Calculated properties

Within PET-OMat-S (machine-learned potential), CeLaFe2Ge2 [P4mm, #99] is found to have a lowest optical phonon at the zone centre (negative if imaginary) of 82.82 cm⁻¹.
Within SevenNet-0+D3(BJ) (machine-learned potential), CdZn5Te6 [Amm2, #38] (remark: doubtful: it relaxed to a cell whose proportions differ from the given one's by over 8%; without LO-TO splitting) is found to have a highest zone-center phonon of 223 cm⁻¹.